Q: What does spin-polarised G0W0@HSE06 give for iron(II) oxide in Immm, no. 71 (start: HSE06)?
A: The energy of the lowest unoccupied d state relative to the CBM (G0W0 on HSE06) is 1.14 eV.

Q: What does spin-polarised G0W0@HSE06 give for CaNiO2 in Fd-3m, no. 227 (start: HSE06)?
A: The energy of the lowest unoccupied d state relative to the CBM (G0W0 on HSE06) is 0.21 eV.